Calculated properties

At the GGA-PBE level, the (010) surface of TiSiO4 (Cmmm) (12.7 Å film) shows an electron affinity of 6.48 eV.
According to r²SCAN, the (010) face of Y2Hf2O7 (C2/m) (d_slab = 9.4 Å) has an electron affinity of 1.83 eV.
According to HSE06@PBE, the (11-20) surface of BeZnSTe (R3m) (7.8 Å film) has an electron affinity of 3.03 eV.
At the PBE+D3(BJ) level, a (10-10) film of ZnSe (about 10 Å thick) shows an electron affinity of 4.06 eV.
At the GGA-PBE level, the (10-10) face of SnSi5C6 (P31m) (d_slab = 4.8 Å) shows an electron affinity of 5.12 eV.
At the r2SCAN+rVV10 level, the (11-20) face of Al2CO (P-6m2) (d_slab = 5.2 Å) shows an electron affinity of 2.87 eV.
According to LDA, the (100) surface of Si3CGe2 (I-4m2) (3.6 Å film) has an electron affinity of 4.29 eV.
According to LDA, a freestanding sheet of PtS2 (P-3m1) (1L) has an electron affinity of 4.81 eV.
According to PBE+U, the (100) face of ZrTiO4 (P2_1) (d_slab = 9.9 Å) has an electron affinity of 4.53 eV.
At the GGA-PBEsol level, the (11-20) face of MgCdTe2 (P3m1) (d_slab = 6.9 Å) shows an electron affinity of 3.44 eV.
At the HSE06@PBE level, the (10-10) face of AlN (d_slab = 8.1 Å) shows an electron affinity of 2.77 eV. Measurements on AlN (wurtzite, P63mc) find an electron affinity of 1.9 eV (298 K).
According to GGA-PBEsol, the (010) face of Mg2Zn3Te5 (R3m) (d_slab = 6.6 Å) has an electron affinity of 3.54 eV.